## half-Heusler MgCuSn
r2SCAN results
width of the middle 80% of the filled Cu d states: 1.19 eV